1. polar orthorhombic (Pca21) Hf0.5Zr0.5O2 with La on 12.5% of the cation sites and compensating vacancies on 3.12% of the O sites, (001) film at 0% biaxial strain, one quasi-random Hf14Zr14La4O62 cell: LDA (remark: not checked against measurements; the polar phase is strongly distorted) calculated VBM–CBM gap (counting any defect levels) 3.6 eV
2. an α-In2Se3-type monolayer of Ga2S3, at -2% biaxial strain, relaxed from a polar start, fourfold metal below and sixfold above: HSE06 on r2SCAN+rVV10 geometries (remark: not checked against measurements) calculated VBM–CBM gap 2.7 eV
3. orthorhombic Pca2₁ HfO$_2$, (111) orientation, +1% biaxial strain, uniform P reversal, polar ↔ spacer layer exchange: HSE06 on r2SCAN+rVV10 geometries calculated VBM–CBM gap (at the transition state) 6.6 eV
4. monoclinic (P21/c) HfO2 with Si on 12.5% of the cation sites, with the dopants filling adjacent cation planes in turn, normal to the polar phase's a axis, stress-free, Hf28Si4O64 cell: HSE06 on r2SCAN+rVV10 geometries (remark: not checked against measurements) calculated VBM–CBM gap (counting any defect levels) 5.5 eV
5. ML MoSe$_2$ atop polar ML CuBiP$_2$Se$_6$, 2×2/1×1 interface, polar sheet strained to commensurability, its P toward MoSe$_2$, Cu-side contact: optB86b-vdW (remark: not checked against measurements) calculated VBM–CBM gap 1.2 eV
6. monoclinic (P21/c) HfO2 with Al on 6.25% of the cation sites, Sc on 6.25% of the cation sites and compensating vacancies on 3.12% of the O sites, stress-free, one quasi-random Hf28Al2Sc2O62 cell: PBEsol (remark: not checked against measurements) calculated VBM–CBM gap (counting any defect levels) 3.7 eV
7. GaN with 33.3% cation-site Y doping in the layered-hexagonal (h-BN-type) phase, layers held planar, epitaxial constraint: wurtzite-phase (0001), biaxial strain -2%, single quasirandom configuration, Ga$_{32}$Y$_{16}$N$_{48}$: HSE06 on r2SCAN+rVV10 geometries (remark: this method missed its lab check) calculated VBM–CBM gap (counting any defect levels) 2.5 eV
8. perovskite SrTiO3 with 4 La for Sr and 4 Sc for Ti in 8 formula units, one quasi-random cell, stress-free, space group P1: HSE06 on r2SCAN+rVV10 geometries (remark: not checked against measurements) calculated VBM–CBM gap 4.1 eV
9. tetragonal (P42/nmc) Hf0.5Zr0.5O2 with Sc on 12.5% of the cation sites and Nb on 12.5% of the cation sites, stress-free, one quasi-random Hf12Zr12Sc4Nb4O64 cell: r2SCAN+rVV10 (remark: not checked against measurements) calculated VBM–CBM gap (counting any defect levels) 3.8 eV
10. wurtzite-structure AlN containing 4.17 at.% magnesium and 4.17 at.% titanium relative to total cations, cell and ions relaxed to zero stress, single Al$_{44}$Mg$_2$Ti$_2$N$_{48}$ SQS cell: HSE06 on r2SCAN+rVV10 geometries (remark: this method missed its lab check) calculated VBM–CBM gap (counting any defect levels) 4.4 eV
11. cation-deficient wurtzite GaN with 4.17% of cation sites vacant to compensate Si on 12.5% of cation sites, cell and ions relaxed to zero stress, single Ga$_{40}$Si$_6$N$_{48}$ SQS cell: r2SCAN (remark: the same calculation in HSE06 missed its lab check) calculated VBM–CBM gap (counting any defect levels) 1.6 eV
12. rock-salt-structured MgO with Mg-site Be substitution (3 in 16 f.u.), space group P1, single quasi-random configuration, relaxed stress-free cell: HSE06 on r2SCAN+rVV10 geometries (remark: not checked against measurements) calculated VBM–CBM gap 6.2 eV